## Ag2Ga2SeTe3 (Pmm2), at 4.5 GPa
PBEsol results
remark: doubtful
density of states within about 0.2 eV of the Fermi level: 0.419 states/eV per atom

## Ge5SiN8 (R-3m), -3.6% uniaxial strain along [1-100]
r2SCAN results
mean transverse strain: 0.737 %